DFT results

| Crystal | Space group | Case | Method | Result |
|---|---|---|---|---|
| InGa₂B₂Bi₅ | R3m, rhombohedral | - | HSE12s | electronic density of states near the Fermi level (within about 0.2 eV) 0.131 states/eV per atom |
| HfRhPdZn | I-4m2 | on the lattice of HfRhNiZn | GGA-PBEsol | electronic density of states near the Fermi level (within about 0.2 eV) 0.291 states/eV per atom; mean magnitude of the group velocity on the Fermi surface 6.777 10⁵ m/s; intraband plasma frequency ω_p (isotropic average) 5.141 eV; unscreened plasma energy in the basal plane 2.938 eV; intraband plasma frequency ω_p (E ∥ c) 7.876 eV; orientation-averaged ρλ product 13.43 10⁻¹⁶ Ω m² |